bare Cu(100) versus amorphous SiO2 with 4.1 OH per nm², initial uptake of tetrakis(ethylmethylamido)hafnium with no inhibitor, precursor at 10 Pa
functional: transition-state theory on optB88-vdW//r2SCAN+rVV10 (no better than guessing on published processes)
remark: r2SCAN+rVV10 missed its lab check on sticking probabilities; first steps on ideal surfaces, not a film's selectivity; one patch of a glass that a learned potential made; the slab has a lower form; this approach missed its lab check on selectivity; uptake on SiO2 may be too high
decadic logarithm of the uptake rate ratio r(Cu(100))/r(SiO₂) at 150 °C: 0.0

dissociation of adsorbed SiCl₄ into SiCl₃* and Cl* on Si-terminated Mo₅Si₃(110)
functional: RPBE//rev-vdW-DF2
remark: not checked against measurements
reaction energy with each species adsorbed separately: -0.87 eV

clean anatase TiO₂(101) surface, ordered monolayer of the phosphonic acid C11H25O3P (R-PO(OH)2 → RPO3H* + H*, R = undecyl, H* on a surface anion), coverage 5.17 molecules nm⁻², 2 per surface cell
functional: rev-vdW-DF2
remark: this kind of calculation missed its lab check; such tilts were far too large; protons moved, so the layer isn't quite the equation's product
average tail tilt angle from the surface normal: 24 deg

organosilicate glass (SiCOH) with CH3/Si = 2/3 (Si₂₇C₁₈O₄₅H₅₄ model), reaction Si-O + HCl → Si-Cl + H-O of one molecule with one Si-O bond, mean from a sample of 3 typical bonds
functional: PBE0-D3(BJ) on r2SCAN+rVV10 geometries
remark: barely checked against measurements; the glass is a bond-switching model; probably about 0.2 eV too low, to judge by coupled cluster on molecules
transition-state energy relative to the gas-phase molecule and pristine glass: 1.31 eV
activation barrier ΔE‡ referenced to the molecule's most stable precursor state at the bond: 1.69 eV